DFT results

According to r2SCAN, the (111) surface plane of CrCoPt2 in #123 (outermost layer CrCoPt2, subsurface CrCoPt2) has a vertical relaxation of surface cobalt (negative towards the centre of the slab) of -0.05 Å, a vertical relaxation of surface chromium (negative towards the centre of the slab) of 0.04 Å and a vertical relaxation of surface platinum (negative towards the centre of the slab) of -0.04 Å.